Computed values

| Formula | Case | Functional | Remark | Result |
|---|---|---|---|---|
| a shorted capacitor of wurtzite Al0.67Sc0.33N (0001) between Ti-ended TiN(111) electrodes | 8 cation planes thick, ordered alloy with zigzag chains of the rarer cation, rock-salt TiN strained to fit the film, abrupt single-domain model, polarized from bottom to top, with one added H atom in the layer of cation plane 5 from the bottom, one per 55 Å², neutral cell, planes counted from the interface that the polarization points away from | r²SCAN+rVV10 | not checked against measurements; the electrode is strained by up to 5.6% | mean cation Bader charge in cation plane 7 2.22 e; mean cation Bader charge in cation plane 8 1.70 e |
| reaction Ru(acac)2(CO)2* → Ru(acac)2(CO)* + CO* on Al-terminated RuAl(100) precovered with 11.2 H per nm² | 1.61 nm² cell, acac: acetylacetonate | harmonic transition-state theory on RPBE//rev-vdW-DF2 | any barrier to entering the layer is left out; may be too fast, as any rise to the separated fragments isn't counted | log10 of the reaction probability per collision from the gas (300 °C, if the layer doesn't block it) 0.0 |